Calculated properties

| compound | case | method | remark | upper bound on log10(k∞/s⁻¹) at 200 °C | upper bound on log10(k∞/s⁻¹) at 300 °C | upper bound on log10(k∞/s⁻¹) at 400 °C |
|---|---|---|---|---|---|---|
| gas-phase reaction SiCl2(thf) → SiCl2 + THF | thf: tetrahydrofuran | a collision-limit estimate on r2SCAN-D4//PBE0-D3(BJ) | not checked against measurements | 9.8 | 11.3 | 12.3 |
| gas-phase reaction RhI3 → RhI2 + I | - | a collision-limit estimate on r2SCAN-D4//PBE0-D3(BJ) | not checked against measurements; a ground state's spin is unsure | -3.0 | 0.3 | 2.7 |
| the gas-phase reaction RhCp(C2Me2)(CO) → RhCp(CO) + butyne | C2Me2: 2-butyne, butyne: 2-butyne | a collision-limit estimate on r2SCAN-D4//PBE0-D3(BJ) | not checked against measurements; the program warned about an electronic state; a ground state's spin is unsure | -3.0 | 0.8 | 3.4 |
| the gas-phase reaction SnH(NMe2)3 → SnH(NMe2)2 + NMe2 | - | a collision-limit estimate on ωB97M(2)//PBE0-D3(BJ) | not checked against measurements | -7.8 | -2.9 | 0.6 |
| gas-phase reaction TeH(OSiMe3) → TeH + OSiMe3 | - | a collision-limit estimate on r2SCAN-D4//PBE0-D3(BJ) | not checked against measurements; spin-orbit coupling is treated only roughly | -9.1 | -4.4 | -1.2 |
| the gas-phase reaction Bi(SiH3)Cl2 → BiCl2 + SiH3 | - | a collision-limit estimate on ωB97M(2)//PBE0-D3(BJ) | not checked against measurements | -4.3 | -0.4 | 2.3 |
| gas-phase reaction [Be(OMe)2]2 → 2 Be(OMe)2 | - | a collision-limit estimate on r2SCAN-D4//PBE0-D3(BJ) | not checked against measurements | -4.3 | 0.2 | 3.4 |
| gas-phase reaction Ba(EtCp)2 → Ba(EtCp) + EtCp | - | a collision-limit estimate on PBE0-D3(BJ) | not checked against measurements | -19.0 | -12.1 | -7.2 |